Computed values

With PBEsol on r2SCAN geometries, we obtain for Ga_Ru in a-Ru₅₀Ti₅₀ (mean over sites) (remark: the same calculation in r2SCAN missed its lab check; a learned potential made the glass; sites were chosen for an easy hop of the host's atom) an activation energy of the vacancy hop relative to Ru's own (barrier difference less binding) of -0.17 eV.
With hybrid DFT (HSE06), we obtain for Rh at an interstitial site (Rhᵢ) in 4H-SiC (4H polytype, charge 0, spin 1/2, about C1 symmetry, nucleus: Si with 4 C at 1.78 to 1.89 Å, 5.3 Å from the atom with the most spin) (remark: the isotropic part lacks core polarization) a principal ²⁹Si hyperfine value (smallest in size) of -16.6 MHz, a principal ²⁹Si hyperfine value (middle in size) of -16.7 MHz and a principal ²⁹Si hyperfine value (largest in size) of -24.3 MHz.
Calculations on a surface Ga atom (bonded to 3 As, and to Cl of the adsorbate; 0.4 Å below the adsorbate-free surface's top heavy atom) beside reacted SiCl4 (split into Cl3Si (on As) and Cl (on Ga)) on bare In0.5Ga0.5As(110) (coverage 0.69 per nm²) with PBEsol ΔSCF on r2SCAN+rVV10 geometries (remark: its lab check passed, but had no case like this; the alloy is an ordered stand-in; its calibration, in a metal, may not carry over; other products may be lower) yield a core-level Ga 2p3/2 binding energy (from the vacuum level of the adsorbate-free surface, calibrated to one measured line) of 1121.75 eV.
Calculations on an ordered alloy with Ca substituting for 1 of 16 Mo atoms in Mo (space group Im-3m, no. 229) (neutral Mo15Ca cell of symmetry Pm-3m, in tension along [100], other stresses relaxed) with DFT (r2SCAN) yield a transverse strain (along [010], at 1% tensile strain) of -0.3 %, a transverse strain (along [010], at 2.5% tensile strain) of -0.6 %, a transverse strain (along [010], at 5% tensile strain) of -1.2 %, a transverse strain (along [010], at 7.5% tensile strain) of -1.8 %, a transverse strain (along [010], at 10% tensile strain) of -2.5 % and a transverse strain (along [010], at 12.5% tensile strain) of -3.2 %.
With TASK on r2SCAN geometries, we obtain for InGaZnO4 (R3m) with P on 11.1% of the In sites (1.4×10²¹ cm⁻³) (crystal with Ga and Zn in separate layers, periodic array of neutral dopants, at the undoped r2SCAN lattice, site symmetry m, no spin-orbit coupling) (remark: not checked against measurements; another form is close in energy, and other methods may prefer it; the conduction band edge is ill-defined) a shift on doping of the lowest level into which the conduction band edge splits of -1.515 eV, a spectral weight of the lowest level into which the conduction band edge splits of 22 %, a shift on doping of the second-lowest level into which the conduction band edge splits of 0.312 eV and a spectral weight of the second-lowest level into which the conduction band edge splits of 75 %.
With DFT (PBEsol), we obtain for the band of the Hf-Cl stretch of Cl bonded to Hf (one mode per cell) at the reacting site after the step Hf-O-H* + HfCl4 → Hf-O-HfCl3* + HCl (earlier: HfCl4 binds at O-H and loses Cl as HCl, then H2O replaces the grafted group's Cl with OH, releasing HCl (three times)) on OH-terminated α-cristobalite SiO₂(101) with 4.9 single Si-OH groups per nm² (1.6 nm² cell) (remark: not checked against measurements; the product may have lower forms; less sure, as it couples to atoms that were held) an infrared intensity (per cell, field normal to the surface) of 0.5 km/mol.
Calculations on a Cl–Ge defect pair (Cl_O–Ge_Zr) in monoclinic ZrO₂ (space group P2₁/c, no. 14) (in its lowest form at each charge) with hybrid DFT (HSE06) (remark: not checked against measurements) yield a lowest principal value of the elastic dipole (positive if it expands the crystal) (charge +1, Fermi level at the valence band top) of -2.8 eV, a middle principal value of the elastic dipole (positive if it expands the crystal) (charge +1, Fermi level at the valence band top) of 6.6 eV and a highest principal value of the elastic dipole (positive if it expands the crystal) (charge +1, Fermi level at the valence band top) of 20.2 eV.
Calculations on Ni migration by the vacancy mechanism in IrSi (space group Pnma) (on Si's site, paired with a vacancy of Si, axes b < a < c) with optB86b-vdW on r2SCAN geometries (remark: not checked against measurements; an upper bound; activation energies built on it missed their lab check) yield a migration barrier (along [010]) of 0.54 eV, a upper bound on the migration barrier (in all three dimensions) of 1.59 eV and a top of the highest hop in which the guest moves (above the lowest guest-vacancy pair) of 0.34 eV.
With DFT (r2SCAN), we obtain for Zr at the coincidence interface of Mo(110) with Ru(0001) (substituting on the most compressed Mo site, one solute atom per 1.05 nm², matched at 15:16 surface cells, rotated by 24.7°, Ru strained by 3% and 0.9%) (remark: not checked against measurements; an idealized interface, with no sites tried inside the Ru) a segregation energy from a substitutional site in bulk Mo (negative if bound) of -0.14 eV.
With r2SCAN with half a core hole, we obtain for an O atom (neighbours Ga at 1.84 Å (which has 4 O), In at 2.11 Å (6 O), In at 2.20 Å (5 O)) in reduced-density amorphous InGaZnO₄ (ρ = 4.75 g cm⁻³) (defect-free, quenched sample 7, 1 eV broadening, energy scale calibrated to ZnO's measured peak) (remark: such values missed their lab check; a learned potential made the glass) an onset of the O K-edge absorption (where the cross-section reaches 0.25 Mb) of 531.99 eV, a centroid of the O K-edge absorption (over 528 to 548 eV) of 538.65 eV, a peak energy of the O K-edge absorption (1st of 4 peaks) of 533.9 eV, a peak energy of the O K-edge absorption (2nd of 4 peaks) of 537.5 eV, a peak energy of the O K-edge absorption (3rd of 4 peaks) of 539.4 eV and a peak energy of the O K-edge absorption (4th of 4 peaks) of 543.7 eV.
With r2SCAN+rVV10, we obtain for the band of the torsion of CH3 bonded to Si (mixed with the torsion of CH3 bonded to N; one mode per cell) at the reacting site after the step SiMe3* → SiMe2* + Me* (earlier: SiMe3(NMe2) dissociates at its bond to NMe2) on bare Ru(0001) (1.0 nm² cell) (remark: such values missed their lab check in r2SCAN+rVV10; the product may have lower forms) a harmonic wavenumber of 370 cm-1 and a harmonic wavenumber with D in place of H of 260 cm-1.
Calculations on ZrO₂:Ba (Pca2₁, 6.25% cation-site substitution, 3.12% of O sites vacant for charge balance) ((111) film at 0% biaxial strain, one quasi-random Zr30Ba2O62 cell, uniform polarization reversal with oxygen crossing the cation planes, through Pbcm) with HSE06 on r2SCAN+rVV10 geometries yield a computed band gap (at the transition state) of 4.91 eV.
With HISS, we obtain for interstitial Cu in alpha-Al2O3 (space group R-3c) (net spin 0 μB at charge +1 and 1 μB at charge 0) (remark: one charge is never the lowest (negative U); from an extrapolated curve; such barriers missed their lab check, and real ones can be far lower) a classical capture barrier from the configuration-coordinate curves (electron capture at charge +1) of 0.21 eV and a Marcus capture barrier (electron capture at charge +1) of 0.19 eV.
With HSE06+rVV10 on r2SCAN+rVV10 geometries, we obtain for an isolated Cr atom on suspended defect-free single-layer 2H-WSe₂, strained 4% biaxially in tension (where it lands, in a periodic sheet of 81 atoms) (remark: the spin state depends on the k-mesh) a highest filled level relative to the vacuum (on the atom's side) of -4.17 eV and a lowest empty level relative to the vacuum (on the atom's side) of -3.88 eV.
With hybrid DFT (HSE06), we obtain for an oxygen vacancy (V_O) in the vicinity of the β-Ga₂O₃(-201)/amorphous Al₂O₃ interface (3.1 Å into the amorphous Al2O3 from interface 1, at a site bonded to 3 Al, Fermi level at the VBM of β-Ga2O3, against O2 molecules) (remark: one site in one model; a lower structure may be missing; not checked against measurements) a formation energy (charge +2) of -2.77 eV.
Calculations on an In atom (bonded to 6 O; 3.34 Å from the defect) at an O vacancy (charge 0; the missing O was bonded to 4 In; nearest metals In at 2.0 Å, In at 2.0 Å, In at 2.5 Å, In at 2.6 Å and In at 3.3 Å) in amorphous oxide of In and Zn in the atomic ratio 2:1 with HSE06 on r2SCAN geometries (remark: such values missed their lab check, which had only other elements; a learned potential made the glass; it may ionize in a larger cell; includes a lasting rearrangement of the glass) yield a quadrupole coupling C_Q of ¹¹⁵In of 212 MHz.
With PBEsol on r2SCAN geometries, we obtain for Y diffusion via vacancies in hexagonal TaN (space group P-62m, no. 189) (on Ta's site, paired with a vacancy of Ta, rich limits set by the pure elements or spontaneous vacancies, ignoring other compounds) (remark: the same calculation in r2SCAN missed its lab check; may not be converged with the cell's size; diffusion in real samples may be far faster) an activation energy of diffusion with equilibrium vacancies (Ta-rich) of 6.93 eV and an activation energy of diffusion with equilibrium vacancies (N-rich) of 4.24 eV.
Calculations on cleavage of one Al–N(CH₃)₂ bond in adsorbed Al(N(CH₃)₂)3 to give Al(N(CH₃)₂)2* + N(CH₃)₂* on the mixed-terminated (Al/Sc) Al₃Sc(111) slab precovered by 5.4 I atoms per nm² (2.03 nm² cell) with r2SCAN+rVV10//rev-vdW-DF2 (remark: the same calculation in rev-vdW-DF2 missed its lab check on clean surfaces' barriers; the surface itself rearranges) yield an activation barrier from the adsorbed reactant of 1.08 eV.
Calculations on Mn_5 on hydroxylated m-HfO₂(-111) (2.3 terminal and 2.3 bridging OH groups per nm²) (lowest flat-lying form) with r2SCAN+rVV10 yield a shortest Mn-Mn distance within the cluster of 2.49 Å, a shortest distance to a surface O atom of 2.04 Å, a net Bader charge on the cluster of 1.35 e, a net Hirshfeld spin moment on the cluster of 4.9 μB and an adhesion energy against the free cluster frozen in this shape (positive if bound) of 5.12 eV.
With DFT (r2SCAN), we obtain for an O atom (bonded to 1 Ga and 3 Zn; 3.26 Å from the defect) at an O vacancy holding two H (charge 0; as two H on metals; the missing O was bonded to 2 In, 1 Ga and 1 Zn; nearest metals In at 2.0 Å, In at 2.2 Å, Ga at 2.3 Å, Zn at 2.8 Å and Ga at 3.3 Å) in amorphous indium gallium zinc oxide with an atomic ratio of In:Ga:Zn = 3:1:2 (remark: such values missed their lab check; a learned potential made the glass; includes a lasting rearrangement of the glass) a quadrupole coupling C_Q of ¹⁷O of 1.54 MHz and a field-gradient asymmetry η of 0.62.
Calculations on an O atom (bonded to 1 In, 1 Ga and 1 Zn at 1.83 to 2.09 Å) in amorphous indium gallium zinc oxide with an atomic ratio of In:Ga:Zn = 2:3:1 (defect-free, quenched sample 7) with HSE06 on r2SCAN geometries (remark: such values missed their lab check; a learned potential made the glass) yield a quadrupole coupling C_Q of ¹⁷O of 6.08 MHz.
With rev-vdW-DF2, we obtain for the band of the symmetric C-H stretch of CH3 bonded to Si (one mode per cell) at the reacting site after the step SiH3CH3(g) → SiH2CH3* + H* (at the two atoms of one dimer (bare Si and bare Si)) on clean Si₀.₂₅Ge₀.₇₅(001)(2×1) (2.5 nm² cell) (remark: the product may have lower forms) a mean length of the stretching bonds of 1.102 Å.
Calculations on a freestanding 1.48-nm-thick (0001)-oriented thin film of hexagonal VSi₂ (space group P6₂22, no. 180) (7 atomic layers, 300 K, current along [10-10]) with DFT (r2SCAN) (remark: not checked against measurements; magnetic here, unlike the bulk, perhaps spuriously) yield a ballistic conductance per width of 5.00 G₀/nm, a ballistic conductance per cross-sectional area of 0.263 ×10¹⁵ S/m², a ratio to the bulk's ballistic conductance per area of 0.653, a ratio to the bulk's conductivity (at the same constant relaxation time) of 0.798 and a share of the ballistic conductance in the majority spin channel of 44 %.
Calculations on the Si-terminated NiSi₂(111) slab with Sc substituted at one Si site 1.4 Å below the surface with BEEF-vdW on rescaled rev-vdW-DF2 geometries (remark: the same calculation in rev-vdW-DF2 missed its lab check on pure metals) yield a substitution energy (Sc taken from solid Sc, Si returned to solid Si) of 0.10 eV and a segregation energy (from the like site 4.6 Å deep, negative if this site is favored) of 0.69 eV.
Calculations on an As–H defect pair (As_Ge–Hᵢ) in rutile GeO₂ (space group P4₂/mnm, no. 136) (charge +1, spin 1/2, about C1 symmetry, nucleus: Ge with 6 O at 1.85 to 1.91 Å, 3.41 Å from the atom with the most spin) with r2SCAN on HSE06 geometries (remark: this charge is never the stable one; the isotropic part lacks core polarization) yield an isotropic ⁷³Ge hyperfine coupling a of -19.7 MHz and an axial ⁷³Ge hyperfine coupling b (A∥ = a + 2b) of -0.35 MHz.
With LC-ωPBE-D3(BJ)/SMD//B3LYP-D4, we obtain for the oxidation of Si(SiH₃)(SnH₃)(OH)-H (a cluster analogue of SiGeSn) at its Si-H bond by ethaneperoxoic acid in aqueous media (3 further explicit waters, etchant at 1 mol/L, multistep oxidation) (remark: this method missed its lab check) a Gibbs energy of the first intermediate relative to the separated reactants (adduct, 25 °C) of 78.3 kJ/mol, a Gibbs energy of the second transition state relative to the separated reactants (2 H transfers, 25 °C) of 70.7 kJ/mol, a Gibbs energy of the second intermediate relative to the separated reactants (adduct, 25 °C) of 30.8 kJ/mol and a Gibbs energy of the third transition state relative to the separated reactants (H-O forms, Si-H breaks, O-O breaks and 3 H transfers, 25 °C) of 115.3 kJ/mol.
Calculations on a Mg–Mg defect pair (Mg_In–Mg_In) in bixbyite In₂O₃ (space group Ia-3, no. 206) (in its lowest form at each charge) with hybrid DFT (HSE06) (remark: the pair may not be bound; its two charges lie on unlike sites or axes; not checked against measurements) yield a transition level above the valence band top at a hydrostatic volume change of -1.5% (0/-2) of 1.669 eV, a transition level above the valence band top at a hydrostatic volume change of +1.5% (0/-2) of 1.650 eV, a transition level above the valence band top at -2% biaxial strain in the (001) plane in the most favourable orientation (0/-2) of 1.720 eV, a transition level above the valence band top at +2% biaxial strain in the (001) plane in the most favourable orientation (0/-2) of 1.657 eV, a transition level above the valence band top at -1% strain under uniaxial stress along [110] in the most favourable orientation (0/-2) of 1.683 eV and a transition level above the valence band top at +1% strain under uniaxial stress along [110] in the most favourable orientation (0/-2) of 1.661 eV.
With PBEsol on HSE06 geometries, we obtain for Pd on Ga's site in wurtzite GaN (space group P63mc) (charge -1, spin 1, about Cs symmetry, nucleus: N with 3 Ga at 1.91 Å and 1 Pd at 2.14 Å, 2.14 Å from the atom with the most spin) an isotropic ¹⁴N hyperfine coupling a of 14.7 MHz, an axial ¹⁴N hyperfine coupling b (A∥ = a + 2b) of 4.95 MHz, a quadrupole coupling eQVzz/h of ¹⁴N of 0.47 MHz and a net spin on the atom (in its Voronoi cell) of 0.228 electrons.
Calculations on CHNH adsorbed on the Al-terminated NiAl(100) surface with rev-vdW-DF2 (remark: this method missed its lab check) yield a formation energy (against CH4(g), NH3(g) and H2(g)) of -0.16 eV.
With HSE06-D3(BJ), we obtain for the band of the C-H stretch of CH3 bonded to N (the highest in wavenumber of 6 such; one mode per cell) at the reacting site after the step Hf(NMe2)4 → Hf(NMe2)3* + NMe2* on bare AlN(10-10) (0.9 nm² cell) (remark: not checked against measurements; this method's intensities are noisy here, and weak ones by twofold or more; the product may have lower forms) an infrared intensity (per cell, field normal to the surface) of 0.6 km/mol.
With r2SCAN+rVV10, we obtain for Er-substituted Pbca Hf₀.₅Zr₀.₅O₂ (antipolar orthorhombic), Er/(all cations) = 6.25%, compensating O vacancy site fraction = 1.56% (clamped to the polar phase's (001) plane at +2% biaxial strain, in its own lowest orientation, one quasi-random Hf15Zr15Er2O63 cell) an effective coordination number of O of 3.4 and a mean bond length of O of 2.154 Å.
With harmonic transition-state theory on r2SCAN+rVV10//rev-vdW-DF2, we obtain for the reaction Co(iPr-dad)2* → Co(CH3CH(CH3)NCHCNCH(CH3)CH3)(iPr-dad)* + H* on Co/Si-terminated CoSi(100) precovered with 2.6 CH3 per nm² (1.56 nm² cell, iPr-dad: 1,4-diisopropyl-1,4-diazabutadiene) (remark: the same calculation in rev-vdW-DF2 missed its lab check on clean surfaces' barriers; the energy of spin polarization is rev-vdW-DF2's; the program warned about an electronic state; the slab's lower magnetic state isn't used; may be too fast, as any rise to the separated fragments isn't counted) a log10 of the forward rate constant in s⁻¹ (200 °C) of 5.2, a log10 of the forward rate constant in s⁻¹ (300 °C) of 6.6 and a log10 of the forward rate constant in s⁻¹ (400 °C) of 7.6.